| Formula | Space group | System | Functional | Result |
|---|---|---|---|---|
| CdGa₂SnAs₄ | No. 121 | Pb substituting for Sn (Pb_Sn), substitution level 1/5 | r²SCAN+rVV10 | calculated energy gap between occupied and unoccupied states 0.104 eV |
| YS₂ | No. 14 | (001) surface, 15.4 Å thick film | HSE06 | calculated energy gap 2.0 eV |
| PbSbO₂I | No. 63 | (100) surface, 11.5 Å thick film | r2SCAN | surface energy σ 0.4 J/m2 |
| SrCaAuN | No. 63 | - | PBEsol+D3(BJ) | volume per atom 20 Å³ per atom |